Q: What does OFR2 give for W3GaC2 in P63/mmc, #194 (remark: doubtful: it includes the strain energy of another functional's geometry)?
A: The formation enthalpy is 0.14 eV atom⁻¹.